low-density a-InGaZnO4 (ρ = 4.75 g/cm³), O atom (bonded to 2 In and 1 Ga; 3.60 Å from the defect) at an O vacancy holding one H (charge -1; as H on metal; the missing O was bonded to 3 In; nearest metals In at 2.0 Å, In at 2.6 Å, In at 2.9 Å, Zn at 3.1 Å and In at 3.6 Å) / LAK on r²SCAN geometries (remark: such values missed their lab check; a learned potential made the glass; metals trap two of the electrons, and in HSE06 such forms are almost never as stable as charge +1) / ¹⁷O quadrupolar coupling constant C_Q 4.08 MHz
Cu(111)/PdAl(001) (fcc/B20) heterointerface, written bottom/top, 17:4 surface unit cells matched, mismatch strain up to 1.7%, each crystal twisted by 5° from the previous one (close-packed rows) / r2SCAN (remark: this method missed its lab check; an idealized interface) / work of adhesion between the lower Cu and the upper PdAl 2.30 J/m²
surface reaction ZnF(ads) + H(ads) → Zn(ads) + HF(ads) on Mo(110) / r²SCAN+rVV10//rev-vdW-DF2 (remark: this method puts whole depositions too far uphill) / ΔEr (each adsorbed species calculated separately) 1.50 eV
bare (110) face of tungsten, trimethylaluminium adsorbed on a full inhibitor layer of butanethiol (bound by BuSH → C4H9* + S* + ½ H2; 2.7 per nm²), 1.48 nm² supercell, gas pressure 10 Pa / transition-state theory on r²SCAN+rVV10 (remark: not checked against measurements; with estimated vibrations) / log10(equilibrium coverage) of the molecularly adsorbed species at 250 °C, as a fraction of sites and with reactions neglected -5.5
an adatom of Al on free-standing monolayer 1T-SnSe2 / rev-vdW-DF2 (remark: the same atoms are lower as another defect; such values missed their lab check) / trap level Et − Ev (2+/+) -0.79 eV / trap depth Ec − Et (2+/+) 1.50 eV / defect level ε(+2/+1) with respect to the vacuum level -6.96 eV
Si(001)-2×1 with all other surface sites capped by H, band of the umbrella of GeH3 bonded to Si (mixed with the umbrella of GeH3 bonded to Ge; one mode per cell) at the reacting site after the step Ge2H6(g) → GeH3* + GeH3* (at neighbouring atoms of two dimers in one row (bare Si and bare Ge)), A_cell = 2.4 nm² / PBEsol (remark: the product may have lower forms) / harm. freq. 743 cm⁻¹
SiON wet-etch step in which OH⁻ cleaves the Si-O bond of the model cluster SiF3-OSi(NH2)3 in water, 3 additional explicit H₂O, etchant at 1 mol L⁻¹, associative reaction path / ωB97M-V/SMD//B3LYP-D4 (remark: this method missed its lab check; the change with temperature is unreliable) / activation free energy at 80 °C (largest rise from the reactants or any earlier minimum) 54.1 kJ/mol / per-bond log10 TST rate (rate in s⁻¹) for 1 M etchant at T = 80 °C 4.9
Σ59 (7-13)[11-2] symmetric tilt grain boundary in fluorite NiSi2 / PBEsol (remark: not checked against measurements) / work of separation, W_sep 2.06 J/m²
amorphous GaZnO_x (Ga/Zn = 1/5), O atom (bonded to 1 Ga and 3 Zn; 2.80 Å from the defect) at an O vacancy (charge +2; the missing O was bonded to 4 Zn; nearest metals Zn at 2.3 Å, Zn at 2.7 Å, Zn at 2.8 Å, Zn at 3.4 Å and Zn at 3.7 Å) / LAK on r²SCAN geometries (remark: such values missed their lab check; a learned potential made the glass) / ¹⁷O quadrupolar coupling constant C_Q 2.68 MHz
N on Se's site in free-standing monolayer MoSSe (Janus 2H) / r²SCAN+rVV10 + spin-orbit coupling (remark: such values missed their lab check) / trap level Et − Ev (+/0) -0.15 eV / trap depth Ec − Et (+/0) 1.75 eV / defect level ε(+1/0) with respect to the vacuum level -5.96 eV / trap level Et − Ev (0/−) 0.78 eV / trap depth Ec − Et (0/−) 0.82 eV / defect level ε(0/-1) with respect to the vacuum level -5.04 eV
electron-impact ion-pair formation from gas-phase Li(OAc) giving Li⁺ + OAc⁻ / CCSD(T)//ωB97X-D3(BJ) (remark: not checked against measurements) / 0 K thermochemical limit for the reaction 7.40 eV
an O vacancy in amorphous In-Ga oxide (In:Ga = 1:2), 180-atom sample no. 3 / HSE06 + transition-state theory with r²SCAN prefactors (remark: a learned potential made the glass; not checked against measurements) / log D (base 10, D in cm²/s) at 100 °C with EF pinned at the CBM and trapping in the 0 charge state -14.7 / log D (base 10, D in cm²/s) at 200 °C with EF pinned at the CBM and trapping in the 0 charge state -11.7 / log D (base 10, D in cm²/s) at 300 °C with EF pinned at the CBM and trapping in the 0 charge state -9.9 / log D (base 10, D in cm²/s) at 400 °C with EF pinned at the CBM and trapping in the 0 charge state -8.7
initially bare diamond(100), with symmetric dimers (2×1), after adsorbing 7.9 F per nm², removal of one surface atom as CF2(g), 1.01 nm² cell / r²SCAN+rVV10 (remark: not checked against measurements; an upper bound; r2SCAN+rVV10's magnetism here may be an artefact) / minimum removal energy over the sites sampled, any ligands coming from the surface 8.27 eV
polar orthorhombic (Pca21) Hf0.5Zr0.5O2 with Sc on 6.25% of the cation sites and compensating vacancies on 1.56% of the O sites, (001) film at 0% biaxial strain, one quasi-random Hf15Zr15Sc2O63 cell, single domain, axis 1 the long one and 3 along the polarization as counted from fluorite / r²SCAN+rVV10 (remark: not checked against measurements) / piezoelectric charge constant d33,f of a clamped film, perpendicular to the film plane -3.36 pm/V
bare Rh(111), surface Rh atom (bonded to H and 9 Rh; 0.1 Å above the adsorbate-free surface's top heavy atom) beside intact adsorbed SiMe3(NHSiMe3), coverage 1.01 per nm² / r²SCAN+rVV10 (remark: at best metastable, as a reacted form is lower) / Rh–H bond length 1.93 Å / d_min(Rh–Rh) 2.68 Å / maximum bond distance r_max(Rh–Rh) 2.71 Å
gaseous Ag(allyl), name: (allyl)silver / ωB97M-V//ωB97X-D3(BJ) / Ag 5s weight in the excess-electron MO of the relaxed anion 63 % / C 2p weight in the excess-electron MO of the relaxed anion 17 % / added-electron orbital character not attributable to occupied free-atom shells (geometry-optimized anion) 16 % / √⟨r²⟩ of the excess-electron orbital at the anion's equilibrium structure 2.7 Å